Al7BN8 (Cm), molybdenum interstitial (Mo_i), ordered alloy, chemical potentials referenced to the elemental phases
functional: HSE06
remark: a lower state may be missing; a hybrid suits this metal reservoir poorly; not checked against measurements
defect formation enthalpy with the Fermi energy at midgap: 4.28 eV
stable charge state q at midgap E_F: 0.00 e
E_form at the VBM (q = +4): -2.05 eV
E_form at the VBM (q = +3): -0.91 eV
E_form at the VBM (q = +2): 0.40 eV
E_form at the VBM (q = +1): 2.00 eV

Ge4SeS3 (P-1), Cu on Ge's site, an ordered alloy, on the 2i site with 2 S + 1 Se neighbours at a mean 2.48 Å, with the pure elements as reservoirs
functional: r2SCAN+rVV10 with HSE06 band edges
remark: not checked against measurements
defect formation enthalpy with the Fermi energy at midgap: 0.10 eV
stable charge state q at midgap E_F: -1 e

ordered ZnSe0.25S0.75 (P-43m), aluminum interstitial (Al_i), ordered alloy, chemical potentials referenced to the elemental phases
functional: r2SCAN with HSE06 band edges
remark: a lower state may be missing; an unsure finite-size correction; not checked against measurements
defect formation enthalpy with the Fermi energy at midgap: 2.45 eV
stable charge state q at midgap E_F: 3 e

ordered Mg0.5Zn0.5O (Pmc21), gallium replacing magnesium (Ga_Mg), ordered alloy, chemical potentials referenced to the elemental phases
functional: r2SCAN with HSE06 band edges
remark: not checked against measurements
defect formation enthalpy with the Fermi energy at midgap: 0.74 eV
stable charge state q at midgap E_F: 1 e

cubic Sc₂O₃ (Ia3̄), Na replacing Sc, on the 8a site with 6 O neighbours at a mean 2.12 Å, with the pure elements as reservoirs
functional: r2SCAN with HSE06 band edges
remark: not checked against measurements
defect formation enthalpy with the Fermi energy at midgap: 6.06 eV
stable charge state q at midgap E_F: -2 e

BiSbTe3 (P2/m), silicon replacing bismuth (Si_Bi), ordered alloy, chemical potentials referenced to the elemental phases
functional: HSE06
remark: an unsure finite-size correction; not checked against measurements
defect formation enthalpy with the Fermi energy at midgap: 1.02 eV
stable charge state q at midgap E_F: -1 e
E_form at the VBM (q = +1): 1.04 eV
E_form at the VBM (q = -1): 1.34 eV

ordered Mg0.125Zn0.875Se (F-43m), nitrogen replacing selenium (N_Se), ordered alloy, 16e Wyckoff site, Zn3Mg1 coordination, average bond length 2.47 Å, chemical potentials of the pure elements
functional: rev-vdW-DF2 with HSE06 band edges
remark: not checked against measurements
defect formation enthalpy with the Fermi energy at midgap: 1.86 eV
stable charge state q at midgap E_F: -1 e

stibnite Sb2S3, tantalum interstitial (Ta_i), μ_i = μ_i(pure element) for every species
functional: r2SCAN+rVV10 with HSE06 band edges
remark: a lower state may be missing; an unsure finite-size correction; not checked against measurements
defect formation enthalpy with the Fermi energy at midgap: -0.54 eV
stable charge state q at midgap E_F: 5 e

wurtzite BeO (P63mc), scandium replacing beryllium (Sc_Be), μ_i = μ_i(pure element) for every species
functional: HSE06
remark: a hybrid suits this metal reservoir poorly; not checked against measurements
defect formation enthalpy with the Fermi energy at midgap: 1.94 eV
stable charge state q at midgap E_F: 1 e
E_form at the VBM (q = +1): -2.84 eV
E_form at the VBM (q = 0): 3.95 eV
E_form at the VBM (q = -1): 12.49 eV
E_form at the VBM (q = -2): 21.09 eV

MgZn3Se4 (P-43m), Cu on Zn's site, an ordered alloy, with the pure elements as reservoirs
functional: rev-vdW-DF2 with HSE06 band edges
remark: not checked against measurements
defect formation enthalpy with the Fermi energy at midgap: 1.47 eV
stable charge state q at midgap E_F: -1 e

ordered Ga0.875Al0.125As (F-43m), carbon replacing aluminum (C_Al), ordered alloy, chemical potentials referenced to the elemental phases
functional: HSE06
remark: not checked against measurements
defect formation enthalpy with the Fermi energy at midgap: 5.23 eV
stable charge state q at midgap E_F: 1 e
E_form at the VBM (q = +1): 4.49 eV
E_form at the VBM (q = 0): 5.67 eV
E_form at the VBM (q = -1): 6.96 eV

InSb-I, bromine replacing antimony (Br_Sb), μ_i = μ_i(pure element) for every species
functional: r2SCAN+rVV10 with HSE06 band edges
remark: an unsure finite-size correction; not checked against measurements
defect formation enthalpy with the Fermi energy at midgap: -0.20 eV
stable charge state q at midgap E_F: 2 e

tetragonal PbTiO3, palladium interstitial (Pd_i), μ_i = μ_i(pure element) for every species
functional: HSE06
remark: a lower state may be missing; a hybrid suits this metal reservoir poorly; not checked against measurements
defect formation enthalpy with the Fermi energy at midgap: 2.17 eV
stable charge state q at midgap E_F: 2 e
E_form at the VBM (q = +2): -0.94 eV
E_form at the VBM (q = +1): 1.16 eV
E_form at the VBM (q = 0): 3.42 eV

cristobalite-like GeSe2 (I-42d), cobalt replacing germanium (Co_Ge), μ_i = μ_i(pure element) for every species
functional: r2SCAN+rVV10 with HSE06 band edges
remark: not checked against measurements
defect formation enthalpy with the Fermi energy at midgap: 0.98 eV
stable charge state q at midgap E_F: -1 e

ScAl7N8 (Cm), Ir on Al's site, an ordered alloy, on the 2a site with 4 N neighbours at a mean 1.91 Å, with the pure elements as reservoirs
functional: r2SCAN with HSE06 band edges
remark: not checked against measurements
defect formation enthalpy with the Fermi energy at midgap: 7.05 eV
stable charge state q at midgap E_F: 0.00 e

luzonite Ga0.75Al0.25As (P-43m), platinum replacing gallium (Pt_Ga), ordered alloy, chemical potentials referenced to the elemental phases
functional: rev-vdW-DF2 with HSE06 band edges
remark: not checked against measurements
defect formation enthalpy with the Fermi energy at midgap: 1.90 eV
stable charge state q at midgap E_F: 0.00 e

rutile MgF2, gold interstitial (Au_i), μ_i = μ_i(pure element) for every species
functional: HSE06
remark: a lower state may be missing; not checked against measurements
defect formation enthalpy with the Fermi energy at midgap: 6.14 eV
stable charge state q at midgap E_F: 1 e
E_form at the VBM (q = +1): 1.41 eV
E_form at the VBM (q = -1): 13.33 eV

rhombohedral Sb2Te3 (R-3m), interstitial Co, with the pure elements as reservoirs
functional: rev-vdW-DF2 with HSE06 band edges
remark: an unsure finite-size correction; a lower state may be missing; not checked against measurements
defect formation enthalpy with the Fermi energy at midgap: 1.00 eV
stable charge state q at midgap E_F: -1 e

2H-MoSe2 (P63/mmc), Cd on Mo's site, with the pure elements as reservoirs
functional: r2SCAN+rVV10 with HSE06 band edges
remark: not checked against measurements
defect formation enthalpy with the Fermi energy at midgap: 4.52 eV
stable charge state q at midgap E_F: -1 e

rhombohedral Bi2Te3 (R-3m), Si on Bi's site, with the pure elements as reservoirs
functional: rev-vdW-DF2 with HSE06 band edges
remark: not checked against measurements
defect formation enthalpy with the Fermi energy at midgap: 1.08 eV
stable charge state q at midgap E_F: -1 e

ordered Ga0.75Al0.25P (P-43m), germanium replacing phosphorus (Ge_P), ordered alloy, chemical potentials referenced to the elemental phases
functional: r2SCAN with HSE06 band edges
remark: not checked against measurements
defect formation enthalpy with the Fermi energy at midgap: 1.62 eV
stable charge state q at midgap E_F: -1 e

ordered In0.5Al0.5P (P-4m2), zinc replacing indium (Zn_In), μ_i = μ_i(pure element) for every species
functional: HSE06
remark: not checked against measurements
defect formation enthalpy with the Fermi energy at midgap: 0.11 eV
stable charge state q at midgap E_F: -1 e
E_form at the VBM (q = 0): 1.01 eV
E_form at the VBM (q = -1): 1.25 eV

Aurivillius-phase SrBi2Ta2O9 (Cmc21), calcium replacing bismuth (Ca_Bi), μ_i = μ_i(pure element) for every species
functional: rev-vdW-DF2 with HSE06 band edges
remark: not checked against measurements
defect formation enthalpy with the Fermi energy at midgap: -3.31 eV
stable charge state q at midgap E_F: -1 e

tetragonal HfO2, barium replacing hafnium (Ba_Hf), μ_i = μ_i(pure element) for every species
functional: rev-vdW-DF2 with HSE06 band edges
remark: not checked against measurements
defect formation enthalpy with the Fermi energy at midgap: 4.77 eV
stable charge state q at midgap E_F: -2 e

wurtzite CdSe (P63mc), lithium interstitial (Li_i), μ_i = μ_i(pure element) for every species
functional: HSE06
remark: a lower state may be missing; not checked against measurements
defect formation enthalpy with the Fermi energy at midgap: -1.45 eV
stable charge state q at midgap E_F: 1 e
E_form at the VBM (q = +1): -2.24 eV

GeAsSe (Pnna), bismuth replacing selenium (Bi_Se), μ_i = μ_i(pure element) for every species
functional: HSE06
remark: not checked against measurements
defect formation enthalpy with the Fermi energy at midgap: 1.66 eV
stable charge state q at midgap E_F: 0.00 e
E_form at the VBM (q = +1): 0.86 eV
E_form at the VBM (q = 0): 1.66 eV
E_form at the VBM (q = -1): 3.19 eV

orthorhombic Sb2Se3 (Pnma), B on Se's site, on the 4c site with 5 Sb neighbours at a mean 3.00 Å, in the growth that favours it most, with chemical potentials relative to the elements of -0.08 eV for B and -0.48 eV for Se
functional: r2SCAN+rVV10 with HSE06 band edges
remark: not checked against measurements
defect formation enthalpy with the Fermi energy at midgap: 1.62 eV

ordered AlSb0.125As0.875 (F-43m), nitrogen interstitial (N_i), ordered alloy, chemical potentials referenced to the elemental phases
functional: HSE06
remark: a lower state may be missing; not checked against measurements
defect formation enthalpy with the Fermi energy at midgap: 1.50 eV
stable charge state q at midgap E_F: 0.00 e
E_form at the VBM (q = +1): 1.27 eV
E_form at the VBM (q = 0): 1.50 eV
E_form at the VBM (q = -1): 2.67 eV
E_form at the VBM (q = -3): 5.08 eV

GaAl3P4 (P-43m), Gd on Al's site, an ordered alloy, with the pure elements as reservoirs
functional: HSE06
remark: the guest's 4f shell is frozen; not checked against measurements
defect formation enthalpy with the Fermi energy at midgap: 0.28 eV
stable charge state q at midgap E_F: 0.00 e
E_form at the VBM (q = 0): 0.28 eV

sphalerite-type CdTe, silver interstitial (Ag_i), μ_i = μ_i(pure element) for every species
functional: rev-vdW-DF2 with HSE06 band edges
remark: a lower state may be missing; not checked against measurements
defect formation enthalpy with the Fermi energy at midgap: 0.72 eV
stable charge state q at midgap E_F: 1 e

ordered Mg0.75Cd0.25Te (P-43m), palladium replacing cadmium (Pd_Cd), ordered alloy, chemical potentials referenced to the elemental phases
functional: r2SCAN+rVV10 with HSE06 band edges
remark: not checked against measurements
defect formation enthalpy with the Fermi energy at midgap: 2.18 eV
stable charge state q at midgap E_F: 0.00 e

rhombohedral perovskite LaAlO3, copper interstitial (Cu_i), μ_i = μ_i(pure element) for every species
functional: rev-vdW-DF2 with HSE06 band edges
remark: a lower state may be missing; not checked against measurements
defect formation enthalpy with the Fermi energy at midgap: 5.48 eV
stable charge state q at midgap E_F: 1 e